Computed values

According to r2SCAN, the 197Au Mössbauer spectrum of ScIrAu2 (space group P4/mmm) has an Au Mössbauer ΔE_Q of 1.79 mm/s, a principal component of the electric field gradient at the gold site of 16.9 ×10²¹ V/m² and a gold electric field gradient (EFG) asymmetry parameter of 0.10.

According to r2SCAN, the 193Ir Mössbauer effect in ZnIrLa (space group Pnma, no. 62) has an Ir Mössbauer ΔE_Q of -3.59 mm/s, a principal component of the electric field gradient at the iridium site of -21.3 ×10²¹ V/m² and an iridium electric field gradient (EFG) asymmetry parameter of 0.78.

At the r2SCAN level, the 197Au Mössbauer spectrum of Ca4AuGa (space group C2/c) shows an Au Mössbauer ΔE_Q of 1.39 mm/s, a principal component of the electric field gradient at the gold site of 12.9 ×10²¹ V/m² and a gold electric field gradient (EFG) asymmetry parameter of 0.36.

According to r2SCAN, the 193Ir Mössbauer effect in ZnIrTa (space group Cmcm, no. 63) has an Ir Mössbauer ΔE_Q of 1.64 mm/s, a principal component of the electric field gradient at the iridium site of 9.89 ×10²¹ V/m² and an iridium electric field gradient (EFG) asymmetry parameter of 0.69.

According to r2SCAN, the 197Au Mössbauer effect in Au₄Pd₃Y (space group I4/mmm, no. 139) has an Au Mössbauer ΔE_Q of -0.83 mm/s, a principal component of the electric field gradient at the gold site of -7.81 ×10²¹ V/m² and a gold electric field gradient (EFG) asymmetry parameter of 0.03.

According to r²SCAN+rVV10, the 197Au Mössbauer effect in Bi₂AuY₆ (space group P6̄2m, no. 189) has an Au Mössbauer ΔE_Q of 1.48 mm/s, a principal component of the electric field gradient at the gold site of 13.9 ×10²¹ V/m² and a gold electric field gradient (EFG) asymmetry parameter of 0.00.

According to r2SCAN, the 197Au Mössbauer effect in Au₂Pd₆Ti (space group C2/m, no. 12) has an Au Mössbauer ΔE_Q of -1.08 mm/s, a principal component of the electric field gradient at the gold site of -10.2 ×10²¹ V/m² and a gold electric field gradient (EFG) asymmetry parameter of 0.04.

According to r2SCAN, the 193Ir Mössbauer effect in IrScB₄ (space group Pbam, no. 55) has an Ir Mössbauer ΔE_Q of -0.60 mm/s, a principal component of the electric field gradient at the iridium site of -3.68 ×10²¹ V/m² and an iridium electric field gradient (EFG) asymmetry parameter of 0.57.

According to r2SCAN, the 193Ir Mössbauer effect in PdIrFe (space group P4/nmm, no. 129) has an Ir Mössbauer ΔE_Q of 0.51 mm/s, a principal component of the electric field gradient at the iridium site of 3.09 ×10²¹ V/m² and an iridium electric field gradient (EFG) asymmetry parameter of 0.64.

According to r2SCAN, the 197Au Mössbauer effect in AuRhZr (space group P6₃/mmc, no. 194) has an Au Mössbauer ΔE_Q of -0.68 mm/s, a principal component of the electric field gradient at the gold site of -6.38 ×10²¹ V/m² and a gold electric field gradient (EFG) asymmetry parameter of 0.00.

According to r2SCAN, the 193Ir Mössbauer effect in Zn₂IrBa (space group Cmcm, no. 63) has an Ir Mössbauer ΔE_Q of 3.42 mm/s, a principal component of the electric field gradient at the iridium site of 22.1 ×10²¹ V/m² and an iridium electric field gradient (EFG) asymmetry parameter of 0.17.

According to r2SCAN, the 193Ir Mössbauer effect in Ir₂Mg₂Ba (space group I4/mmm, no. 139) has an Ir Mössbauer ΔE_Q of 1.27 mm/s, a principal component of the electric field gradient at the iridium site of 8.21 ×10²¹ V/m² and an iridium electric field gradient (EFG) asymmetry parameter of 0.00.